Relaxed structures from a DFT study of the reaction N-SiI3* + NH3 → N-SiI2(NH2)* + HI (co-reactant's ligand exchange; following N-H* + SiI4 → N-SiI3* + HI; the grafted Si is bonded to one NH of the surface) on β-Si3N4(0001) with 6.0 NH2 and 6.0 NH per nm²

They can include metastable forms, forms that only their symmetry keeps from distorting, and reference structures, such as a clean host or a free molecule. Many lattices were held, and may come from another functional. Learned potentials proposed many of the starting structures, and made any amorphous part.

A slab (47 H, 3 I, 70 N and 46 Si atoms), relaxed in r2SCAN+rVV10 with the first 60 atoms held:
166
Lattice="13.1581 0 0 -6.5791 11.3953 0 0 0 25" pbc="T T F"
H 10.907 0.976 6
H 6.859 1.361 6
H 1.971 1.461 6
H 4.328 4.775 6
H 0.28 5.159 6
H 8.55 5.26 6
H -2.251 8.573 6
H 6.859 8.958 6
H 1.971 9.058 6
H 4.546 1.866 6.36
H -0.657 2.727 6.36
H 9.268 3.005 6.359
H -2.033 5.664 6.36
H 5.922 6.525 6.36
H 2.69 6.803 6.359
H 4.546 9.463 6.36
H -0.657 10.323 6.36
H -3.89 10.602 6.359
N 8.772 0 7.197
Si 10.487 0.212 7.197
Si 7.731 1.378 7.197
Si 1.52 2.207 7.197
N -0.203 2.392 7.197
N 4.609 2.426 7.197
N 8.752 2.779 7.197
N 2.193 3.798 7.197
Si 3.908 4.011 7.197
Si 1.152 5.177 7.197
Si 8.099 6.006 7.197
N -1.97 6.225 7.197
N 6.376 6.19 7.197
N 2.173 6.577 7.197
N -4.386 7.597 7.197
Si -2.672 7.809 7.197
Si 7.731 8.975 7.197
Si 1.52 9.804 7.197
N -0.203 9.989 7.197
N 4.609 10.023 7.197
N -4.406 10.375 7.197
N 4.386 0 8.649
N 10.985 1.02 8.649
N 1.97 1.372 8.649
N 6.782 1.406 8.649
Si 5.059 1.591 8.649
Si -1.152 2.42 8.649
Si 9.251 3.586 8.649
N -2.193 3.798 8.649
N 4.406 4.818 8.649
N 0.203 5.205 8.649
N 8.549 5.171 8.649
Si -1.52 5.39 8.649
Si 5.427 6.218 8.649
Si 2.672 7.384 8.649
N 4.386 7.597 8.649
N -2.173 8.617 8.649
N 1.97 8.969 8.649
N 6.782 9.003 8.649
Si 5.059 9.188 8.649
Si -1.152 10.017 8.649
Si -3.908 11.183 8.649
Si 10.49 0.198 10.091
Si 7.737 1.381 10.093
Si 1.507 2.211 10.1
N -0.219 2.393 10.092
N 4.615 2.413 10.092
N 8.757 2.789 10.1
N 2.192 3.801 10.123
Si 3.912 3.999 10.102
Si 1.16 5.19 10.099
Si 8.085 6.011 10.1
N -1.966 6.213 10.093
N 6.359 6.191 10.096
N 2.18 6.596 10.099
N -4.388 7.6 10.125
Si -2.668 7.8 10.102
Si 7.736 8.988 10.102
Si 1.511 9.8 10.108
N -0.216 9.985 10.103
N 4.618 10.009 10.099
N -4.401 10.39 10.095
N 2.194 11.39 10.114
N 10.977 1.013 11.535
N 6.787 1.388 11.535
N 0.212 5.217 11.544
Si -1.505 5.383 11.549
N 4.379 0 11.648
N 1.955 1.381 11.551
Si 5.071 1.587 11.552
Si -1.16 2.409 11.554
Si 9.24 3.607 11.554
N 4.405 4.802 11.553
N 8.544 5.188 11.555
Si 5.412 6.201 11.558
Si 2.664 7.398 11.567
N -2.18 8.604 11.559
N 1.968 8.982 11.575
N 6.795 9.015 11.557
Si 5.077 9.184 11.562
Si -1.17 10.007 11.557
Si -3.918 11.203 11.554
N 10.961 3.797 11.654
N 4.385 7.597 11.664
N -0.155 2.406 12.932
N 4.576 2.462 12.931
N 8.69 2.748 12.932
N 6.423 6.204 12.937
N -2.014 6.255 12.927
N -0.159 9.993 12.94
N 4.579 10.07 12.944
N -4.42 10.331 12.938
Si 10.467 0.234 12.987
Si 7.703 1.361 13.002
Si 1.541 2.21 13.018
Si 3.898 4.029 13.028
Si 1.127 5.15 13.015
Si 8.115 6.018 13.014
N 2.156 6.53 12.957
Si -2.684 7.819 13.02
Si 7.719 8.963 13.025
Si 1.532 9.821 13.036
N 8.763 0.01 13.113
N 2.193 3.801 13.162
N -4.385 7.604 13.167
H 4.185 1.84 13.639
H -0.481 3.084 13.625
H -2.34 5.615 13.648
H 2.935 6.429 13.614
H 6.079 6.878 13.622
H 4.257 9.445 13.68
H -3.7 10.366 13.656
H 9.084 3.128 13.783
H -0.702 10.068 13.793
N 2.11 1.392 14.429
N 4.325 4.912 14.426
N 0.087 5.022 14.388
H 1.86 7.989 14.36
N 6.74 8.864 14.433
N 10.964 0.965 14.486
N 6.84 1.417 14.507
N 8.63 5.186 14.458
N -2.217 8.663 14.461
N 1.975 8.996 14.508
H 1.747 0.47 14.626
H 11.972 0.944 14.607
H 10.688 1.935 14.606
H 6.297 2.269 14.617
H 5.265 5.221 14.611
H -0.508 5.823 14.555
H 6.185 0.655 14.659
H 6.082 9.587 14.68
H 8.002 4.473 14.809
H -1.289 8.51 14.838
H 0.622 4.86 15.236
H 3.727 4.936 15.239
H 8.851 5.819 15.216
H -2.881 8.588 15.222
H 2.119 1.965 15.264
H 7.165 8.468 15.26
H 9.739 0.157 15.572
H 8.081 0.368 15.608
N 2.28 11.25 16.065
Si 2.096 9.35 16.181
I 1.948 6.739 16.936
H 8.92 0.203 17.02
I 4.393 9.436 17.329
I -0.09 9.811 17.439

A slab (47 H, 3 I, 70 N and 46 Si atoms), relaxed in r2SCAN+rVV10 with the first 60 atoms held:
166
Lattice="13.1581 0 0 -6.5791 11.3953 0 0 0 25" pbc="T T F"
H 10.907 0.976 6
H 6.859 1.361 6
H 1.971 1.461 6
H 4.328 4.775 6
H 0.28 5.159 6
H 8.55 5.26 6
H -2.251 8.573 6
H 6.859 8.958 6
H 1.971 9.058 6
H 4.546 1.866 6.36
H -0.657 2.727 6.36
H 9.268 3.005 6.359
H -2.033 5.664 6.36
H 5.922 6.525 6.36
H 2.69 6.803 6.359
H 4.546 9.463 6.36
H -0.657 10.323 6.36
H -3.89 10.602 6.359
N 8.772 0 7.197
Si 10.487 0.212 7.197
Si 7.731 1.378 7.197
Si 1.52 2.207 7.197
N -0.203 2.392 7.197
N 4.609 2.426 7.197
N 8.752 2.779 7.197
N 2.193 3.798 7.197
Si 3.908 4.011 7.197
Si 1.152 5.177 7.197
Si 8.099 6.006 7.197
N -1.97 6.225 7.197
N 6.376 6.19 7.197
N 2.173 6.577 7.197
N -4.386 7.597 7.197
Si -2.672 7.809 7.197
Si 7.731 8.975 7.197
Si 1.52 9.804 7.197
N -0.203 9.989 7.197
N 4.609 10.023 7.197
N -4.406 10.375 7.197
N 4.386 0 8.649
N 10.985 1.02 8.649
N 1.97 1.372 8.649
N 6.782 1.406 8.649
Si 5.059 1.591 8.649
Si -1.152 2.42 8.649
Si 9.251 3.586 8.649
N -2.193 3.798 8.649
N 4.406 4.818 8.649
N 0.203 5.205 8.649
N 8.549 5.171 8.649
Si -1.52 5.39 8.649
Si 5.427 6.218 8.649
Si 2.672 7.384 8.649
N 4.386 7.597 8.649
N -2.173 8.617 8.649
N 1.97 8.969 8.649
N 6.782 9.003 8.649
Si 5.059 9.188 8.649
Si -1.152 10.017 8.649
Si -3.908 11.183 8.649
Si 10.491 0.199 10.1
Si 7.738 1.39 10.103
Si 1.505 2.207 10.101
N -0.22 2.391 10.093
N 4.618 2.413 10.094
N 8.761 2.791 10.093
N 2.192 3.799 10.128
Si 3.913 3.997 10.1
Si 1.16 5.189 10.098
Si 8.086 6.006 10.104
N -1.963 6.214 10.091
N 6.36 6.19 10.093
N 2.183 6.592 10.097
N -4.386 7.597 10.128
Si -2.668 7.8 10.102
Si 7.737 8.987 10.105
Si 1.503 9.801 10.108
N -0.22 9.985 10.099
N 4.614 10.008 10.097
N -4.399 10.389 10.093
N 2.191 11.391 10.139
N 0.217 5.227 11.55
Si -1.505 5.387 11.547
N 4.383 -0.001 11.644
N 10.981 1.006 11.55
N 1.954 1.377 11.553
N 6.796 1.421 11.557
Si 5.075 1.583 11.553
Si -1.165 2.408 11.553
Si 9.245 3.604 11.554
N -2.192 3.801 11.646
N 4.404 4.805 11.551
N 8.526 5.173 11.559
Si 5.418 6.207 11.552
Si 2.676 7.4 11.553
N -2.17 8.598 11.557
N 1.94 8.967 11.577
N 6.798 9.017 11.557
Si 5.083 9.189 11.559
Si -1.169 10.004 11.56
Si -3.916 11.197 11.556
N 4.389 7.601 11.652
N -0.151 2.429 12.927
N 4.558 2.449 12.93
N 8.766 2.719 12.935
N 6.418 6.21 12.932
N -2.014 6.262 12.924
N -0.168 10.029 12.948
N 4.555 10.068 12.929
N -4.415 10.326 12.935
Si 10.47 0.242 13.021
Si 7.714 1.374 13.028
Si 1.54 2.207 13.017
Si 3.901 4.018 13.012
Si 1.138 5.152 13.012
Si 8.111 6.009 13.029
N 2.198 6.515 12.956
Si -2.694 7.83 13.023
Si 7.716 8.961 13.037
Si 1.52 9.824 13.029
N 8.764 0.001 13.216
N 2.195 3.801 13.177
N 8.766 7.594 13.17
H 4.156 1.817 13.623
H 9.547 2.625 13.589
H -0.493 3.105 13.61
H -2.328 5.613 13.639
H 3.015 6.347 13.556
H 6.068 6.877 13.62
H -3.67 10.299 13.632
H -0.521 10.701 13.632
H 4.31 9.443 13.691
H 1.905 7.843 14.084
N 10.907 1.199 14.386
N 6.707 1.33 14.418
N 2.098 1.383 14.426
N 4.346 4.933 14.406
N 0.114 5.088 14.4
N -2.268 8.712 14.434
N 1.955 8.837 14.414
N 6.73 8.908 14.429
H 11.892 1.394 14.509
H 8.499 4.184 14.508
N 8.513 5.195 14.492
H -0.484 5.892 14.547
H 1.778 0.436 14.577
H 6.056 2.089 14.562
H 5.333 5.104 14.553
H -1.306 8.939 14.635
H 6.13 9.684 14.659
H 9.206 5.585 15.112
H 10.488 0.892 15.255
H 7.154 1.048 15.279
H 2.059 1.928 15.277
H 3.881 4.669 15.265
H 0.627 4.89 15.251
H 7.015 8.388 15.256
H -2.795 8.506 15.272
H 7.087 6.068 16.018
Si 2.035 8.968 16.077
H 5.687 6.777 16.517
N 6.697 6.786 16.631
I 4.062 10.041 16.986
I 2.094 6.723 17.108
I 0.136 10.148 17.114
H 6.886 6.505 17.587

A slab (47 H, 3 I, 70 N and 46 Si atoms), relaxed in r2SCAN+rVV10 with the first 60 atoms held:
166
Lattice="13.1581 0 0 -6.5791 11.3953 0 0 0 25" pbc="T T F"
H 10.907 0.976 6
H 6.859 1.361 6
H 1.971 1.461 6
H 4.328 4.775 6
H 0.28 5.159 6
H 8.55 5.26 6
H -2.251 8.573 6
H 6.859 8.958 6
H 1.971 9.058 6
H 4.546 1.866 6.36
H -0.657 2.727 6.36
H 9.268 3.005 6.359
H -2.033 5.664 6.36
H 5.922 6.525 6.36
H 2.69 6.803 6.359
H 4.546 9.463 6.36
H -0.657 10.323 6.36
H -3.89 10.602 6.359
N 8.772 0 7.197
Si 10.487 0.212 7.197
Si 7.731 1.378 7.197
Si 1.52 2.207 7.197
N -0.203 2.392 7.197
N 4.609 2.426 7.197
N 8.752 2.779 7.197
N 2.193 3.798 7.197
Si 3.908 4.011 7.197
Si 1.152 5.177 7.197
Si 8.099 6.006 7.197
N -1.97 6.225 7.197
N 6.376 6.19 7.197
N 2.173 6.577 7.197
N -4.386 7.597 7.197
Si -2.672 7.809 7.197
Si 7.731 8.975 7.197
Si 1.52 9.804 7.197
N -0.203 9.989 7.197
N 4.609 10.023 7.197
N -4.406 10.375 7.197
N 4.386 0 8.649
N 10.985 1.02 8.649
N 1.97 1.372 8.649
N 6.782 1.406 8.649
Si 5.059 1.591 8.649
Si -1.152 2.42 8.649
Si 9.251 3.586 8.649
N -2.193 3.798 8.649
N 4.406 4.818 8.649
N 0.203 5.205 8.649
N 8.549 5.171 8.649
Si -1.52 5.39 8.649
Si 5.427 6.218 8.649
Si 2.672 7.384 8.649
N 4.386 7.597 8.649
N -2.173 8.617 8.649
N 1.97 8.969 8.649
N 6.782 9.003 8.649
Si 5.059 9.188 8.649
Si -1.152 10.017 8.649
Si -3.908 11.183 8.649
Si 10.495 0.198 10.103
Si 7.739 1.388 10.103
Si 1.503 2.214 10.099
N -0.221 2.394 10.095
N 4.618 2.415 10.09
N 8.759 2.792 10.094
N 2.193 3.803 10.127
Si 3.914 3.998 10.102
Si 1.161 5.193 10.103
Si 8.084 6.004 10.101
N -1.957 6.216 10.098
N 6.36 6.185 10.095
N 2.185 6.594 10.097
N 8.77 7.594 10.125
Si -2.67 7.798 10.101
Si 7.733 8.982 10.104
Si 1.513 9.8 10.107
N -0.214 9.994 10.092
N 4.618 10.006 10.099
N -4.411 10.387 10.089
N 2.194 11.393 10.131
Si 5.068 1.579 11.543
Si -1.184 10.022 11.528
Si -3.926 11.209 11.536
N 4.363 0.007 11.596
N 10.991 0.995 11.557
N 1.945 1.387 11.553
N 6.788 1.414 11.56
Si -1.166 2.405 11.558
Si 9.253 3.603 11.553
N -2.187 3.804 11.644
N 4.423 4.78 11.561
N 0.227 5.235 11.565
N 8.532 5.174 11.556
Si -1.494 5.39 11.559
Si 5.418 6.192 11.557
Si 2.679 7.401 11.557
N 4.396 7.589 11.647
N -2.187 8.611 11.557
N 1.963 8.974 11.572
N 6.799 9.014 11.563
Si 5.08 9.179 11.562
N -0.161 2.427 12.938
N 4.557 2.415 12.941
N 8.775 2.716 12.928
N 6.425 6.207 12.939
N -2.004 6.261 12.944
N -0.197 10.049 12.905
N 4.554 10.04 12.944
N -4.413 10.332 12.915
Si 10.466 0.219 13.022
Si 7.727 1.366 13.017
Si 1.529 2.214 13.017
Si 3.912 3.998 13.029
Si 1.162 5.163 13.028
Si 8.119 6.006 13.019
N 2.224 6.515 12.953
Si -2.698 7.817 13.009
Si 7.723 8.971 13.038
Si 1.478 9.819 13.019
N 2.205 3.794 13.172
N 8.762 7.6 13.161
N 2.177 11.386 13.162
H 4.108 1.779 13.602
H 9.545 2.646 13.598
H -0.495 3.106 13.624
H -2.432 5.626 13.622
H 3.032 6.383 13.569
H 6.036 6.827 13.646
H 4.254 9.417 13.69
H -0.769 9.755 13.694
H -3.849 10.566 13.723
H 2.084 7.972 14.267
N 10.898 1.138 14.409
N 2.067 1.375 14.439
H 6.003 2.046 14.433
N 4.368 4.85 14.431
N 0.162 5.081 14.428
N 8.701 5.187 14.418
N 6.819 1.441 14.512
H 11.876 1.362 14.529
N -2.15 8.605 14.491
N 1.808 8.936 14.47
N 6.849 9.009 14.5
H 8.426 4.225 14.558
H 5.317 5.123 14.622
H -0.512 5.823 14.554
H 1.564 0.532 14.687
H 6.07 9.623 14.673
H -1.548 7.976 15.021
H -2.932 8.829 15.1
H 7.422 1.831 15.236
H 2.128 1.983 15.247
H 3.779 4.887 15.248
H 6.945 8.305 15.214
H 10.485 0.814 15.277
H 0.67 4.928 15.292
H 8.692 5.714 15.281
H 0.172 11.25 15.336
H -0.716 9.844 15.557
N 0.074 10.379 15.941
Si 1.636 9.231 16.134
I 3.837 7.693 16.651
H -0.209 10.705 16.863
I 0.165 7.65 17.482
I 2.657 11.136 17.479

A slab (47 H, 3 I, 70 N and 46 Si atoms), relaxed in r2SCAN+rVV10 with the first 60 atoms held:
166
Lattice="13.1581 0 0 -6.5791 11.3953 0 0 0 25" pbc="T T F"
H 10.907 0.976 6
H 6.859 1.361 6
H 1.971 1.461 6
H 4.328 4.775 6
H 0.28 5.159 6
H 8.55 5.26 6
H -2.251 8.573 6
H 6.859 8.958 6
H 1.971 9.058 6
H 4.546 1.866 6.36
H -0.657 2.727 6.36
H 9.268 3.005 6.359
H -2.033 5.664 6.36
H 5.922 6.525 6.36
H 2.69 6.803 6.359
H 4.546 9.463 6.36
H -0.657 10.323 6.36
H -3.89 10.602 6.359
N 8.772 0 7.197
Si 10.487 0.212 7.197
Si 7.731 1.378 7.197
Si 1.52 2.207 7.197
N -0.203 2.392 7.197
N 4.609 2.426 7.197
N 8.752 2.779 7.197
N 2.193 3.798 7.197
Si 3.908 4.011 7.197
Si 1.152 5.177 7.197
Si 8.099 6.006 7.197
N -1.97 6.225 7.197
N 6.376 6.19 7.197
N 2.173 6.577 7.197
N -4.386 7.597 7.197
Si -2.672 7.809 7.197
Si 7.731 8.975 7.197
Si 1.52 9.804 7.197
N -0.203 9.989 7.197
N 4.609 10.023 7.197
N -4.406 10.375 7.197
N 4.386 0 8.649
N 10.985 1.02 8.649
N 1.97 1.372 8.649
N 6.782 1.406 8.649
Si 5.059 1.591 8.649
Si -1.152 2.42 8.649
Si 9.251 3.586 8.649
N -2.193 3.798 8.649
N 4.406 4.818 8.649
N 0.203 5.205 8.649
N 8.549 5.171 8.649
Si -1.52 5.39 8.649
Si 5.427 6.218 8.649
Si 2.672 7.384 8.649
N 4.386 7.597 8.649
N -2.173 8.617 8.649
N 1.97 8.969 8.649
N 6.782 9.003 8.649
Si 5.059 9.188 8.649
Si -1.152 10.017 8.649
Si -3.908 11.183 8.649
Si 10.492 0.2 10.102
Si 7.738 1.389 10.103
Si 1.505 2.207 10.102
N -0.22 2.39 10.093
N 4.619 2.414 10.094
N 8.761 2.789 10.091
N 2.191 3.799 10.131
Si 3.913 3.998 10.1
Si 1.158 5.189 10.099
Si 8.087 6.008 10.101
N -1.963 6.214 10.091
N 6.36 6.191 10.093
N 2.183 6.592 10.097
N -4.386 7.599 10.128
Si -2.665 7.799 10.102
Si 7.738 8.988 10.102
Si 1.504 9.801 10.107
N -0.219 9.987 10.097
N 4.613 10.008 10.097
N -4.4 10.391 10.095
N 2.192 11.39 10.14
N 8.53 5.173 11.55
N 4.383 0.002 11.643
N 10.986 1.002 11.553
N 1.953 1.378 11.555
N 6.797 1.417 11.556
Si 5.077 1.586 11.554
Si -1.165 2.408 11.554
Si 9.245 3.602 11.552
N -2.193 3.799 11.64
N 4.406 4.805 11.552
N 0.214 5.231 11.55
Si -1.51 5.387 11.551
Si 5.422 6.204 11.556
Si 2.676 7.398 11.554
N -2.165 8.601 11.554
N 1.941 8.966 11.577
N 6.794 9.018 11.556
Si 5.078 9.189 11.56
Si -1.168 10.009 11.556
Si -3.915 11.198 11.559
N 4.39 7.599 11.655
N -0.152 2.432 12.928
N 4.561 2.451 12.932
N 8.755 2.725 12.929
N -2.029 6.25 12.929
N 6.424 6.207 12.937
N -0.167 10.043 12.944
N 4.558 10.063 12.938
N -4.407 10.323 12.94
Si 10.474 0.244 13.026
Si 7.718 1.376 13.027
Si 1.539 2.211 13.018
Si 3.902 4.02 13.015
Si 1.136 5.151 13.011
Si 8.12 6.002 13.018
N 2.198 6.516 12.958
Si -2.687 7.828 13.018
Si 7.726 8.957 13.02
Si 1.519 9.826 13.027
N 8.767 0.001 13.217
N 2.196 3.804 13.177
N 8.768 7.593 13.16
H 4.149 1.819 13.62
H 9.505 2.692 13.62
H -0.493 3.11 13.612
H -2.473 5.613 13.593
H 3.018 6.34 13.552
H 6.088 6.888 13.62
H -3.65 10.264 13.626
H -0.51 10.731 13.617
H 4.268 9.432 13.679
H 1.903 7.84 14.078
N 10.916 1.191 14.394
N 6.712 1.33 14.418
N 2.103 1.385 14.423
N 4.334 4.942 14.405
N 0.101 5.097 14.391
N 8.694 5.186 14.422
H -0.555 5.868 14.447
N -2.262 8.725 14.423
N 1.947 8.835 14.413
N 6.727 8.875 14.427
H 11.9 1.388 14.515
H -1.289 8.979 14.531
H 1.809 0.428 14.56
H 6.047 2.077 14.556
H 8.363 4.254 14.626
H 5.308 5.161 14.56
H 6.115 9.653 14.632
H 10.496 0.885 15.261
H 7.153 1.046 15.282
H 2.051 1.919 15.281
H 3.854 4.709 15.263
H 0.609 5.002 15.263
H 8.798 5.758 15.252
H -2.613 8.299 15.276
H 7.215 8.576 15.263
Si 1.989 8.967 16.076
H -2.136 5.579 16.157
N -2.347 6.386 16.74
H -1.463 6.87 16.881
I 3.986 10.066 17.024
I 2.029 6.728 17.123
I 0.06 10.123 17.087
H -2.61 6.018 17.65

A slab (46 H, 2 I, 70 N and 46 Si atoms), relaxed in r2SCAN+rVV10 with the first 60 atoms held:
164
Lattice="13.1581 0 0 -6.5791 11.3953 0 0 0 25" pbc="T T F"
H 10.907 0.976 6
H 6.859 1.361 6
H 1.971 1.461 6
H 4.328 4.775 6
H 0.28 5.159 6
H 8.55 5.26 6
H -2.251 8.573 6
H 6.859 8.958 6
H 1.971 9.058 6
H 4.546 1.866 6.36
H -0.657 2.727 6.36
H 9.268 3.005 6.359
H -2.033 5.664 6.36
H 5.922 6.525 6.36
H 2.69 6.803 6.359
H 4.546 9.463 6.36
H -0.657 10.323 6.36
H -3.89 10.602 6.359
N 8.772 0 7.197
Si 10.487 0.212 7.197
Si 7.731 1.378 7.197
Si 1.52 2.207 7.197
N -0.203 2.392 7.197
N 4.609 2.426 7.197
N 8.752 2.779 7.197
N 2.193 3.798 7.197
Si 3.908 4.011 7.197
Si 1.152 5.177 7.197
Si 8.099 6.006 7.197
N -1.97 6.225 7.197
N 6.376 6.19 7.197
N 2.173 6.577 7.197
N -4.386 7.597 7.197
Si -2.672 7.809 7.197
Si 7.731 8.975 7.197
Si 1.52 9.804 7.197
N -0.203 9.989 7.197
N 4.609 10.023 7.197
N -4.406 10.375 7.197
N 4.386 0 8.649
N 10.985 1.02 8.649
N 1.97 1.372 8.649
N 6.782 1.406 8.649
Si 5.059 1.591 8.649
Si -1.152 2.42 8.649
Si 9.251 3.586 8.649
N -2.193 3.798 8.649
N 4.406 4.818 8.649
N 0.203 5.205 8.649
N 8.549 5.171 8.649
Si -1.52 5.39 8.649
Si 5.427 6.218 8.649
Si 2.672 7.384 8.649
N 4.386 7.597 8.649
N -2.173 8.617 8.649
N 1.97 8.969 8.649
N 6.782 9.003 8.649
Si 5.059 9.188 8.649
Si -1.152 10.017 8.649
Si -3.908 11.183 8.649
Si 10.491 0.201 10.099
Si 7.736 1.384 10.102
Si 1.504 2.208 10.102
N -0.221 2.393 10.096
N 4.617 2.413 10.095
N 8.761 2.788 10.097
N 2.192 3.799 10.13
Si 3.914 3.997 10.101
Si 1.159 5.189 10.103
Si 8.087 6.011 10.099
N -1.961 6.213 10.095
N 6.361 6.189 10.094
N 2.183 6.591 10.095
N -4.385 7.6 10.126
Si -2.665 7.798 10.101
Si 7.739 8.989 10.101
Si 1.504 9.802 10.102
N -0.22 9.986 10.095
N 4.618 10.011 10.096
N -4.401 10.392 10.094
N 2.193 11.39 10.123
Si 9.247 3.609 11.549
N 4.381 0.002 11.642
N 10.981 1.007 11.551
N 1.95 1.379 11.556
N 6.794 1.406 11.552
Si 5.078 1.585 11.555
Si -1.165 2.408 11.558
N 4.41 4.799 11.555
N 0.219 5.227 11.56
N 8.543 5.187 11.553
Si -1.502 5.39 11.557
Si 5.416 6.203 11.554
Si 2.674 7.4 11.553
N 4.39 7.599 11.649
N -2.17 8.6 11.553
N 1.945 8.969 11.564
N 6.799 9.015 11.556
Si 5.082 9.186 11.556
Si -1.17 10.008 11.553
Si -3.916 11.202 11.556
N -2.192 3.803 11.651
N -0.157 2.424 12.938
N 4.579 2.45 12.94
N 8.715 2.745 12.922
N 6.421 6.212 12.936
N -2.011 6.26 12.937
N 2.202 6.518 12.948
N -0.169 10.025 12.936
N 4.574 10.061 12.936
N -4.409 10.326 12.938
Si 10.466 0.227 13.015
Si 7.708 1.37 13.028
Si 1.539 2.209 13.022
Si 3.905 4.015 13.021
Si 1.149 5.16 13.022
Si 8.114 6.015 13.012
Si -2.681 7.831 13.02
Si 7.725 8.963 13.023
Si 1.521 9.831 13.01
N 8.765 0.011 13.143
N 2.197 3.798 13.177
N -4.384 7.597 13.175
H 4.174 1.818 13.632
H -0.496 3.089 13.633
H 3.009 6.376 13.566
H 6.084 6.898 13.615
H -3.65 10.281 13.621
H -0.521 10.685 13.63
H -2.358 5.622 13.651
H 4.241 9.426 13.658
H 9.16 3.089 13.763
H 1.933 7.92 14.19
N 2.103 1.381 14.425
N 4.325 4.933 14.411
N 0.154 5.112 14.435
N -2.26 8.74 14.419
N 1.994 8.924 14.415
N 6.731 8.875 14.426
N 10.982 0.922 14.518
N 6.773 1.287 14.46
N 8.624 5.174 14.452
H 1.806 0.426 14.568
H 11.987 1.064 14.553
H 5.282 5.205 14.574
H -0.459 5.904 14.585
H -1.284 8.93 14.599
H 6.074 9.614 14.63
H 6.083 1.987 14.684
H 8.032 4.404 14.744
H 10.555 1.809 14.764
H 8.754 5.802 15.236
H 7.226 0.875 15.268
H 2.068 1.916 15.283
H 3.825 4.746 15.269
H 0.672 4.91 15.282
H -2.726 8.461 15.273
H 7.179 8.543 15.269
H 3.139 11.355 15.832
Si 2.114 9.268 16.054
N 2.372 10.914 16.356
I 3.905 7.78 16.961
H 2.383 11.202 17.326
I 0.111 8.647 17.382

A slab (46 H, 2 I, 70 N and 46 Si atoms), relaxed in r2SCAN+rVV10 with the first 60 atoms held:
164
Lattice="13.1581 0 0 -6.5791 11.3953 0 0 0 25" pbc="T T F"
H 10.907 0.976 6
H 6.859 1.361 6
H 1.971 1.461 6
H 4.328 4.775 6
H 0.28 5.159 6
H 8.55 5.26 6
H -2.251 8.573 6
H 6.859 8.958 6
H 1.971 9.058 6
H 4.546 1.866 6.36
H -0.657 2.727 6.36
H 9.268 3.005 6.359
H -2.033 5.664 6.36
H 5.922 6.525 6.36
H 2.69 6.803 6.359
H 4.546 9.463 6.36
H -0.657 10.323 6.36
H -3.89 10.602 6.359
N 8.772 0 7.197
Si 10.487 0.212 7.197
Si 7.731 1.378 7.197
Si 1.52 2.207 7.197
N -0.203 2.392 7.197
N 4.609 2.426 7.197
N 8.752 2.779 7.197
N 2.193 3.798 7.197
Si 3.908 4.011 7.197
Si 1.152 5.177 7.197
Si 8.099 6.006 7.197
N -1.97 6.225 7.197
N 6.376 6.19 7.197
N 2.173 6.577 7.197
N -4.386 7.597 7.197
Si -2.672 7.809 7.197
Si 7.731 8.975 7.197
Si 1.52 9.804 7.197
N -0.203 9.989 7.197
N 4.609 10.023 7.197
N -4.406 10.375 7.197
N 4.386 0 8.649
N 10.985 1.02 8.649
N 1.97 1.372 8.649
N 6.782 1.406 8.649
Si 5.059 1.591 8.649
Si -1.152 2.42 8.649
Si 9.251 3.586 8.649
N -2.193 3.798 8.649
N 4.406 4.818 8.649
N 0.203 5.205 8.649
N 8.549 5.171 8.649
Si -1.52 5.39 8.649
Si 5.427 6.218 8.649
Si 2.672 7.384 8.649
N 4.386 7.597 8.649
N -2.173 8.617 8.649
N 1.97 8.969 8.649
N 6.782 9.003 8.649
Si 5.059 9.188 8.649
Si -1.152 10.017 8.649
Si -3.908 11.183 8.649
Si 10.492 0.201 10.101
Si 7.736 1.386 10.103
Si 1.504 2.207 10.103
N -0.222 2.389 10.097
N 4.619 2.412 10.094
N 8.761 2.789 10.094
N 2.192 3.798 10.13
Si 3.914 3.996 10.101
Si 1.159 5.189 10.102
Si 8.087 6.012 10.099
N -1.961 6.213 10.093
N 6.361 6.19 10.093
N 2.181 6.592 10.095
N -4.385 7.6 10.127
Si -2.664 7.799 10.103
Si 7.739 8.989 10.102
Si 1.504 9.802 10.104
N -0.22 9.987 10.096
N 4.618 10.011 10.095
N -4.4 10.392 10.095
N 2.193 11.391 10.133
Si 9.249 3.609 11.543
N 8.541 5.184 11.55
N 4.382 0.001 11.645
N 10.981 1.004 11.557
N 1.947 1.376 11.557
N 6.798 1.412 11.556
Si 5.079 1.585 11.556
Si -1.166 2.407 11.559
N -2.191 3.802 11.646
N 4.409 4.8 11.552
N 0.216 5.224 11.556
Si -1.504 5.389 11.554
Si 5.416 6.203 11.553
Si 2.672 7.4 11.553
N 4.389 7.597 11.647
N -2.168 8.599 11.557
N 1.945 8.971 11.566
N 6.797 9.014 11.557
Si 5.08 9.184 11.553
Si -1.168 10.007 11.556
Si -3.916 11.2 11.558
N -0.159 2.427 12.942
N 4.563 2.451 12.933
N 8.732 2.737 12.914
N 6.424 6.212 12.932
N -2.019 6.254 12.935
N 2.195 6.514 12.943
N -0.163 10.027 12.938
N 4.565 10.059 12.929
N -4.411 10.323 12.94
Si 10.466 0.226 13.023
Si 7.711 1.375 13.035
Si 1.538 2.21 13.022
Si 3.9 4.02 13.017
Si 1.143 5.157 13.018
Si 8.116 6.01 13.013
Si -2.681 7.828 13.024
Si 7.721 8.96 13.026
Si 1.526 9.823 13.02
N 8.762 0.009 13.197
N 2.194 3.8 13.176
N -4.385 7.596 13.181
H 4.15 1.82 13.62
H -0.482 3.123 13.618
H -2.396 5.616 13.633
H 2.995 6.385 13.571
H 6.083 6.889 13.615
H -3.654 10.28 13.624
H -0.527 10.673 13.638
H 9.278 2.99 13.726
H 4.262 9.426 13.665
H 1.847 7.889 14.168
N 2.104 1.382 14.425
N 6.754 1.37 14.445
N 4.332 4.936 14.406
N 0.138 5.101 14.422
N 8.64 5.166 14.44
N -2.25 8.727 14.427
N 1.994 8.883 14.401
N 6.722 8.873 14.43
N 11.003 0.922 14.515
H 11.964 1.248 14.491
H -0.507 5.873 14.537
H 1.798 0.429 14.569
H 6.026 2.049 14.599
H 5.298 5.176 14.573
H -1.278 8.935 14.609
H 6.077 9.62 14.642
H 8.114 4.336 14.685
H 10.425 1.639 14.935
H 8.705 5.773 15.248
H 7.054 0.888 15.279
H 2.064 1.919 15.281
H 3.824 4.761 15.261
H 0.663 4.962 15.278
H -2.725 8.463 15.28
H 7.186 8.55 15.268
H 3.889 10.868 15.741
Si 2.239 9.171 16.038
N 3.594 10.113 16.377
I 0.192 10.128 17.145
I 2.512 6.993 17.189
H 3.796 10.345 17.34
